DFT results

| compound | symmetry | case | theory | result |
|---|---|---|---|---|
| Ni2CuGa | I-4m2 | on the lattice of Ni2CuAl | PBEsol | magnetic moment 0.00 μB per atom |
| Y₃Ir₂Au | P4/mmm | - | MS-PBEl | DOS within ~0.2 eV of E_F 0.521 states/eV per atom |
| BaCaLa2O5 | Immm | - | r2SCAN | formation energy from the elements -3.27 eV per atom |
| Ba₂TaSnO₆ | P4/mmm | - | TM | calculated energy band gap 0.00 eV |
| Ba₂Ga | I4/mcm | - | LDA | DOS within ~0.2 eV of E_F 1.068 states/eV per atom |
| PtCu₂ | P3̄m1 | - | LDA (VWN)+SOC | calculated energy band gap 0.00 eV |
| CdBi₂SiN₄ | I4̄2m | at 10 gigapascals | LDA | DOS within ~0.2 eV of E_F 0.105 states/eV per atom |
| Ti2PdNiZn2In2 | P-4m2 | - | vdW-DF-cx | formation energy from the elements -0.26 eV per atom |